Simulation summary

r²SCAN gives the (10-10) surface of strontium digallide [P6/mmm] (terminated by a half layer of Sr over Ga) a work function of 2.63 eV. r2SCAN with HSE06 band edges predicts that interstitial Al in Ba3Al4O9 [P-1] (remark: further charges may be stable) has a zero phonon line (hole capture at charge +1) of 3.18 eV, a relaxation energy (hole capture at charge +1) of 0.99 eV, a mean phonon energy (hole capture at charge +1) of 65 meV, a lower bound on the Huang Rhys factor (hole capture at charge +1) of 15.3, a classical barrier to nonradiative capture (hole capture at charge +1) of 1.20 eV and an emission peak if radiative (hole capture at charge +1) of 2.18 eV. r²SCAN gives an O–Si defect pair (O(i)–Si(Hf)) in ferroelectric orthorhombic hafnium dioxide a binding energy (positive if they attract) (Si_Hf(+1) + O_i(0) → Si_Hf–O_i(+1)) of 1.10 eV, a binding energy (positive if they attract) (Si_Hf(0) + O_i(0) → Si_Hf–O_i(0)) of 0.86 eV and a binding energy (positive if they attract) (Si_Hf(0) + O_i(-2) → Si_Hf–O_i(-2)) of 1.04 eV. r²SCAN gives the (201) surface of Y2Be2GeO7 [P-421m] (terminated by 2 O over O) a filled surface states above valence top of 0.47 eV, an empty surface states below conduction bottom of 0.56 eV and a tensile surface stress averaged over directions of 1.2 N/m. r²SCAN gives a substitutionally disordered alloy of Sn0.238Ge0.762O2 [P42/mnm] a mixing energy of 35.2 meV/atom, an interaction parameter of 0.582 eV per shared site, a density of 6.43 g/cm³ and a volume above Vegard's law of 0.3 %. r²SCAN gives a substitutionally disordered alloy of (Co0.25Ni0.75)2B [I4/mcm] a volume of 8.6 Å³ per atom. r2SCAN+rVV10 with HSE06 band edges predicts that a vacant Zn site in ordered Mg0.5Zn0.5Se [Pna21] (remark: further charges may be stable) has an emission width at 300 K (electron capture at charge -1) of 0.38 eV. r2SCAN+rVV10 gives the (010) surface of β-K2SO4-type dicesium zinc tetrachloride (terminated by a half layer of Cl over Cs2ZnCl2 and 2 Cl, from the bulk band edges) an ionization potential of 7.25 eV. r2SCAN+rVV10 with HSE06 band edges gives a S-on-Se antisite in Mg2CdSeS2 [Cmc21] (defect formation energy minimized over growth conditions) (remark: Its formation energy is below zero at every Fermi level, so either the crystal takes up this defect in bulk, or a competing phase that would limit it isn't listed) a formation energy with Fermi level in mid gap of -0.11 eV. r2SCAN+U gives the (11-20) surface of La2FeAlO6 [R-3] (terminated by O over O and O, from the bulk band edges) an electron affinity of 3.55 eV. r2SCAN+rVV10 gives the (001) surface of CaN2F2 [C2/m] (terminated by F over Ca and, on the other side, terminated by N over N) a mean surface energy of 0.074 J/m², a cleavage energy of 9.2 meV/Å² and a mean tensile surface stress averaged over directions of 0.0 N/m. RPA+ on r2SCAN's orbitals predicts that Schottky disorder (per vacancy pair) in caesium iodide (CsCl-type) (remark: not checked against measurements) has a formation energy (far apart and fully charged) of 1.44 eV.